Computed values

SiH3SiH2 adsorbate on Rh(211) precovered with acetylacetonate (acac) at an areal density of 1.7 nm⁻², 1.78 nm² cell, acac: acetylacetonate
functional: optB88-vdW//rev-vdW-DF2
remark: the same calculation in rev-vdW-DF2 missed its lab check on clean surfaces; an adsorbed state may be short-lived; the clean surface was searched harder than the layer; the clean surface's cell may differ in width
change in adsorption energy relative to the clean surface (positive = weaker binding): 0.87 eV